Within HSE06-D3(BJ)//r²SCAN+rVV10, the etch step (*Ge)2GeBr2 + HCl(g) → (*Ge)GeBr2Cl + *GeH (HCl breaking the Ge-Ge back bond; once the site has reacted with 1 Br2) on Ge(111) with a full layer of Br, one on each top Ge atom (1.25 nm² slab cell) (remark: r2SCAN+rVV10 missed its lab check on barriers; a barrierless path may exist; a higher saddle may lie on the way; an adsorbed atom starts beneath the surface; includes the strain of a crowded layer; other bonds change too; the path was followed in a higher electronic state; the saddle covers only a later part of the step) is found to have a ΔE‡ relative to the initial state of 1.08 eV and a saddle-point energy relative to the separated reactants of -0.56 eV.
Within HSE06-D3(BJ)//r²SCAN+rVV10 with a ωB97M-V cluster correction, the etch step (*Ge)(*Si)(*SiH)GeH + H2O(g) → (*Si)(*SiH)GeH(OH) + *GeH (H2O breaking the Ge-Ge back bond) on Si0.5Ge0.5(100)-(2×1):H (one H per dimer atom) (Ge site, starting neighbours H 1.54 Å, Si 2.40 Å, Si 2.46 Å, Ge 2.44 Å, the 2.44 Å bond breaks, 1.22 nm² surface cell) (remark: r2SCAN+rVV10 missed its lab check on barriers; one random arrangement of the alloy) is found to have a reaction barrier measured from the adsorbed initial state of 1.97 eV, a saddle-point energy relative to the separated-reactant asymptote of 1.72 eV, a backward activation energy E_a,b of 0.86 eV and an overall activation barrier ΔE‡ (largest uphill difference between any state and a subsequent one) of 1.97 eV.
Within HSE06-D3(BJ)//r²SCAN+rVV10 with a CCSD(T) cluster correction, the etch step (*O)3SiCl + HCl(g) + H2O(g) → (*O)2SiCl2 + *OH + H2O(g) (HCl breaking the Si-O back bond, with H2O as the proton's relay) on α-cristobalite SiO2(101) at a single-silanol coverage of 4.9 groups/nm² (A_cell = 1.63 nm²) (remark: r2SCAN+rVV10 missed its lab check on barriers; a higher saddle may lie on the way; a lower path may exist; a proton is already shared or passed in the adsorbed state) is found to have a reaction barrier measured from the adsorbed initial state of 2.31 eV.
The ligand transfer F* + SiHCl(CH3)2 → Cl* + SiHF(CH3)2, which hands Cl to a top Li atom (originally bonded to 5 F) on (100) surface of LiF (1.18 nm² slab cell) was studied in ωB97M-V//r²SCAN+rVV10 (remark: r2SCAN+rVV10 missed its lab check on barriers; the saddle covers only part of the step), where its reaction barrier with respect to the adsorbed reactant equals 0.97 eV, its saddle-point energy relative to the separated reactants equals 0.60 eV and its energy barrier of the back reaction from the adsorbed products equals 0.14 eV.
The reaction Ge-Ge + NH3 → Ge-NH2 + H-Ge of one molecule with one Ge-Ge bond in non-crystalline GeSe (selected typical bond: 2.64 Å, target Ge coordination: 2 Se and 1 Ge, leaving Ge coordination: 2 Se and 2 Ge, angles to the bond at the leaving atom: 109°, 111°, 131°) was studied in r²SCAN on r²SCAN+rVV10 geometries (remark: barely checked against measurements; a learned potential made the glass; other bonds change too; probably about 0.2 eV too low, to judge by coupled cluster on molecules), where its transition-state energy above the molecule's lowest state beside the bond equals 1.93 eV.
The etch step (*Si)2(*SiCl)SiCl + H(g) → (*Si)(*SiCl)SiHCl + *Si• (H• breaking the Si-Si back bond) on Si(100)-(2×1) surface with every surface dimer terminated by one Cl per atom (1.18 nm² slab cell) was studied in HSE06-D3(BJ)//r²SCAN+rVV10 with a CCSD(T) cluster correction (remark: this method missed its lab check on barriers; semilocal DFT tends to lower or remove radicals' barriers; the saddle may be that of another motion), where its reaction barrier with respect to the adsorbed reactant equals 0.03 eV, its saddle-point energy relative to the separated reactants equals 0.01 eV, its activation barrier in the reverse direction equals 0.82 eV and its E_a,overall (largest rise from any state to a later one) equals 0.03 eV.
The etch step *GaF + *NH + HF(g) → *GaF-F + *NH-H (HF splitting its H-F bond over GaF and NH) on (10-10) face of GaN with one F adsorbed on each topmost Ga site and one H on each topmost N site (A_cell = 0.99 nm²) was studied in r²SCAN+rVV10 (remark: not checked against measurements), where its reaction barrier measured from the adsorbed initial state equals 1.69 eV, its saddle-point energy relative to the separated-reactant asymptote equals 1.06 eV and its backward activation energy E_a,b equals 0.35 eV.
The reaction Sr-O + NH3 → Sr-NH2 + H-O of one molecule with one Sr-O bond in non-crystalline SrTiO3 (site: one bond selected for low TS energy, length: 2.41 Å, attacked Sr neighbours: 7 O, leaving O neighbours: 2 Ti + 1 Sr, angles to the bond at O: 106°, 159°) was studied in r²SCAN+rVV10 (remark: barely checked against measurements; a learned potential made the glass; other bonds change too; probably about 0.2 eV too low, to judge by coupled cluster on molecules; the search is unsure in glasses with a metal; includes the molecule's move from another atom, where it may react more easily; the attacked bond doesn't fully break), where its transition-state energy above the molecule's lowest state beside the bond equals 0.76 eV.
Within HSE06-D3(BJ)//r²SCAN+rVV10, the etch step H2O2(g) → H2O (near the surface, with no covalent bond to it) + O (on the site's neighbour Si and a further C), with the surface's Si-C parted (the first reaction of H2O2 near the C-Si back bond of (*Si)3CH) on 4H-SiC(000-1) with a monolayer of H (one on each outermost C atom) (A_cell = 0.98 nm²) (remark: r2SCAN+rVV10 missed its lab check on barriers; a structure isn't fully relaxed; another bond may react more easily; on the hexagonally stacked one of this polytype's two terraces) is found to have a reaction barrier measured from the adsorbed initial state of 2.26 eV, a saddle-point energy relative to the separated-reactant asymptote of 2.03 eV, a backward activation energy E_a,b of 4.24 eV and an overall activation barrier ΔE‡ (largest uphill difference between any state and a subsequent one) of 2.26 eV.
The etch step (*C)3CH + CF3(g) → (*C)3C• + CHF3(g) (CF3• taking H) on H-passivated diamond(111), one H on each top C atom (A_cell = 0.88 nm²) was studied in rev-vdW-DF2//r²SCAN+rVV10 (remark: r2SCAN+rVV10 missed its lab check on barriers; semilocal DFT tends to lower or remove radicals' barriers), where its reaction barrier measured from the adsorbed initial state equals 0.12 eV, its saddle-point energy relative to the separated-reactant asymptote equals -0.07 eV, its energy barrier for the back reaction from the adsorbed product complex equals 0.45 eV and its ΔE_overall (maximum of later-state minus earlier-state energy, incl. desorption) equals 0.28 eV.
Within r²SCAN+rVV10, the etch step *SbH2 + *SbH → *Sb + SbH3(g) (SbH3 forming from SbH2 and a neighbouring SbH; once the site has reacted with 3 HBr) on clean GaSb(110) (A_cell = 1.58 nm²) (remark: not checked against measurements; the initial surface may have a lower form; the path doesn't form the gaseous product) is found to have an activation energy E_a of 1.47 eV.
The reaction AsH3(g) → AsH2* + H* (dissociative adsorption; AsH2 goes to the Al atom and H to the As atom) at two bonded surface atoms (bare Al and bare As) on clean GaAs(110) surface (in-plane supercell area 1.35 nm²) was studied in HSE06-D3(BJ)//r²SCAN+rVV10 (remark: r2SCAN+rVV10 missed its lab check on barriers; a higher saddle may lie on the way), where its activation energy with respect to the adsorbed reactant equals 1.18 eV, its ΔE_TS with reactants at infinite separation as reference equals 0.17 eV and its ΔE‡_rev equals 0.68 eV.
Within rev-vdW-DF2//r²SCAN+rVV10, the reaction N-SiH2(NMe2)* + NH3 → N-SiH2(NH2)* + HNMe2 (co-reactant's ligand exchange; following N-H* + SiH2(NMe2)2 → N-SiH2(NMe2)* + HNMe2; the grafted Si is bonded to one NH of the surface) on β-Si3N4(0001) surface with 6.0 NH2/nm² and 6.0 NH/nm² (A_cell = 1.50 nm²) (remark: r2SCAN+rVV10 missed its lab check on barriers) is found to have a ΔE‡ relative to the adsorbed reactants of 1.35 eV, a saddle-point energy relative to the reactant asymptote of 1.08 eV and a back-reaction barrier from the surface-bound products of 1.17 eV.
Within ωB97M-V//r²SCAN+rVV10, the reaction O-H* + O-AlBr2* → (O)2AlBr* + HBr (later ligand exchange; following O-H* + AlBr3 → O-AlBr2* + HBr; the grafted Al is bonded to one O and two OH of the surface) on OH-terminated α-Al2O3(0001) with a bridging-OH coverage of 15.3 per nm² (in-plane supercell area 1.37 nm²) (remark: r2SCAN+rVV10 missed its lab check on barriers) is found to have an energy barrier of 0.47 eV, an E_a,rev (from an intermediate) of 0.15 eV and a ΔE‡_overall, largest rise from any state to a subsequent one, desorption step included of 0.77 eV.
The reaction O-H* + InEt2(hmds) → O-InEt2* + SiMe3(NHSiMe3) (first ligand exchange; hmds = bis(trimethylsilyl)amido) on hydroxylated bixbyite In2O3(111), with 3.4 bridging OH per nm² (1.78 nm² cell) was studied in rev-vdW-DF2//r²SCAN+rVV10 (remark: r2SCAN+rVV10 missed its lab check on barriers), where its activation energy with respect to the adsorbed reactant equals 0.15 eV, its ΔE_TS with reactants at infinite separation as reference equals -1.43 eV and its reverse barrier height with respect to the products in their adsorbed state equals 0.19 eV.
Within HSE06-D3(BJ)//r²SCAN+rVV10, the reaction N-AlH2(NMe3)* + NH3 → N-AlH(NH2)(NMe3)* + H2 (co-reactant's ligand exchange; following N-H* + AlH3(NMe3) → N-AlH2(NMe3)* + H2; the grafted Al is bonded to one N and two NH2 of the surface) on AlN(10-10), with one NH2 on each top Al and one H on each top N (0.93 nm² cell) (remark: r2SCAN+rVV10 missed its lab check on barriers) is found to have a ΔE‡ relative to the adsorbed reactants of 0.73 eV, a saddle-point energy relative to the reactant asymptote of 0.26 eV, a back-reaction barrier from the surface-bound products of 0.97 eV and an effective activation barrier E_eff (maximum height of any state above any preceding state, desorption included) of 0.73 eV.
The etch step *La + *OH + HF(g) → *La-F + H2O(g) (HF turning OH into H2O) on hydroxylated hexagonal La2O3(0001), with 10.0 OH per nm² (1.20 nm² cell) was studied in r²SCAN+rVV10 (remark: not checked against measurements; a higher saddle may lie on the way; the saddle covers only a later part of the step; the surface has many forms, and lower ones may exist; the surface is metastable, as it has a lower form), where its E_act (measured from the beginning of the reaction pathway) equals 0.46 eV and its saddle-point energy relative to the separated-reactant asymptote equals -1.31 eV.
The reaction O-AlMeCl* + H2O → O-AlCl(OH)* + CH4 (co-reactant's ligand exchange; following O-H* + AlMe2Cl → O-AlMeCl* + CH4; the grafted Al is bonded to one O and one OH of the surface) on amorphous HfO2 with 6.7 OH per nm² (1.19 nm² cell) was studied in rev-vdW-DF2//r²SCAN+rVV10 (remark: r2SCAN+rVV10 missed its lab check on barriers; one patch of a glass that a learned potential made; the barrier may be largely the molecule's release from another site), where its ΔE‡ relative to the adsorbed reactants equals 0.95 eV, its saddle-point energy relative to the reactant asymptote equals 0.24 eV and its back-reaction barrier from the surface-bound products equals 2.19 eV.
The reaction PH3(g) → PH2* + H* (dissociative adsorption; PH2 goes to the Ga atom and H to the As atom) at two bonded surface atoms (bare Ga and bare As) on clean GaAs(110) under −3.0% biaxial strain (in-plane supercell area 1.27 nm²) was studied in ωB97M-V//r²SCAN+rVV10 (remark: r2SCAN+rVV10 missed its lab check on barriers), where its activation energy with respect to the adsorbed reactant equals 1.79 eV, its ΔE_TS with reactants at infinite separation as reference equals 1.03 eV and its ΔE‡_rev equals 1.47 eV.
The etch step *ZrBr + HBr(g) → *ZrBr-Br + H (on 1 O), where Br is shared with Zr (HBr splitting its H-Br bond; once the site has reacted with 1 HBr) on clean (-111) facet of m-ZrO2 (1.33 nm² slab cell) was studied in ωB97M-V//r²SCAN+rVV10 (remark: not checked against measurements; a barrierless path may exist; a higher saddle may lie on the way; the saddle covers only a later part of the step), where its E_a (relative to an intermediate) equals 0.30 eV and its saddle-point energy relative to the separated reactants equals -0.39 eV.
The ligand transfer F* + SiHCl(CH3)2 → Cl* + SiHF(CH3)2, which hands Cl to a top Al atom (originally bonded to 5 F) on α-AlF3(11-20) (1.39 nm² cell) was studied in r²SCAN+rVV10 (remark: this method missed its lab check on barriers; a lower path may exist), where its reaction barrier with respect to the adsorbed reactant equals 0.78 eV, its saddle-point energy relative to the separated reactants equals -0.27 eV and its energy barrier of the back reaction from the adsorbed products equals 0.46 eV.
Within rev-vdW-DF2//r²SCAN+rVV10, the etch step *YF3 + HF(g) → *YF3-F + H (on 1 O), where F is shared with Y (HF splitting its H-F bond) on fluorinated bixbyite Y2O3(111), with 9.3 F per nm² (1.94 nm² cell) (remark: not checked against measurements; the surface has many forms, and lower ones may exist) is found to have a reaction barrier measured from the adsorbed initial state of 1.00 eV, a saddle-point energy relative to the separated-reactant asymptote of 0.23 eV and a backward activation energy E_a,b of 0.11 eV.
Within HSE06-D3(BJ)//r²SCAN+rVV10, the reaction SiH3CH3(g) → SiH3* + CH3* (dissociative adsorption; SiH3 goes to the Sn atom and CH3 to the Ge atom) at the two atoms of one dimer (bare Ge and bare Sn) on H-terminated Ge(001)-(2×1) except at the reaction site (in-plane supercell area 2.56 nm²) (remark: r2SCAN+rVV10 missed its lab check on barriers; the saddle covers only part of the step) is found to have an activation energy with respect to the adsorbed reactant of 1.48 eV and a ΔE_TS with reactants at infinite separation as reference of 0.85 eV.
The reaction NH3(g) → NH2* + H* (dissociative adsorption; NH2 goes to the In atom and H to the N atom) at two bonded surface atoms (bare In and bare N) on clean InN(11-20) (1.40 nm² cell) was studied in HSE06-D3(BJ)//r²SCAN+rVV10 (remark: r2SCAN+rVV10 missed its lab check on barriers), where its activation energy with respect to the adsorbed reactant equals 1.23 eV, its ΔE_TS with reactants at infinite separation as reference equals -0.33 eV and its ΔE‡_rev equals 1.08 eV.